First-principles data

We ran harmonic transition-state theory on r²SCAN+rVV10//rev-vdW-DF2 on the dissociation of adsorbed N<sub>2</sub>O into N<sub>2</sub>* and O* on Ru(0001) bearing 2.9 trimethylenemethane per nm² (1.02 nm² cell, tmm: trimethylenemethane) (remark: the same calculation in rev-vdW-DF2 missed its lab check on clean surfaces' barriers; the saddle has no imaginary mode on a rigid slab; the saddle is mainly another motion than the bond's breaking) and found that its log10 of the forward rate constant in s⁻¹ at 200 °C is 10.5, its log10 of the forward rate constant in s⁻¹ at 300 °C is 11.0, its log10 of the forward rate constant in s⁻¹ at 400 °C is 11.4, its common logarithm of the rate constant of the back reaction in s⁻¹ per site, at 300 °C and unit coverages is -12.7 and its log10 of the reactive sticking coefficient at 300 °C, neglecting site blocking by the layer is 0.0.
We ran harmonic transition-state theory on optB88-vdW//rev-vdW-DF2 on the reaction Ir(C2H4)2(acac)* → Ir(C2H4)2* + acac* on Ir(111) precovered with 7.4 O per nm² (1.61 nm² cell, acac: acetylacetonate) (remark: the same calculation in rev-vdW-DF2 missed its lab check on clean surfaces' barriers; may be too fast, as any rise to the separated fragments isn't counted) and found that its log10 of the forward rate constant in s⁻¹ at 200 °C is 5.6, its log10 of the forward rate constant in s⁻¹ at 300 °C is 7.4, its log10 of the forward rate constant in s⁻¹ at 400 °C is 8.6 and its log10 of the reactive sticking coefficient at 300 °C, neglecting site blocking by the layer is -0.2.
We ran harmonic transition-state theory on rev-vdW-DF2 on the reaction Rh(cod)(Cp)* + H* → Rh(cod)* + CpH* on Rh(211) precovered with 11.2 H per nm² (1.78 nm² cell, cod: 1,5-cyclooctadiene) (remark: this method missed its lab check on clean surfaces' barriers; an adsorbate's ring lies on the surface, and has nearly left its metal; the barrier may be too high, as the path starts above the reactants' lowest state; the barrier may be too low, as DFT didn't follow the whole path; DFT didn't follow the whole path; may be too fast, as any rise to the separated fragments isn't counted) and found that its log10(k<sub>f</sub>/s⁻¹) at 200 °C, per site at unit coverages is -1.8, its log10(k<sub>f</sub>/s⁻¹) at 300 °C, per site at unit coverages is 0.8 and its log10(k<sub>f</sub>/s⁻¹) at 400 °C, per site at unit coverages is 2.5.
When the Langmuir–Hinshelwood step NH<sub>3</sub>* + F* → NH<sub>2</sub>* + HF* on the (321) surface of Mo precovered with 10.8 F per nm² (supercell area of 1.11 nm²) is calculated with harmonic transition-state theory on rev-vdW-DF2 (remark: this method missed its lab check on clean surfaces' barriers; a lower minimum lies just before the saddle), the log10(k<sub>f</sub>/s⁻¹) at 200 °C, per site at unit coverages is 3.3, the log10(k<sub>f</sub>/s⁻¹) at 300 °C, per site at unit coverages is 4.9 and the log10(k<sub>f</sub>/s⁻¹) at 400 °C, per site at unit coverages is 6.0.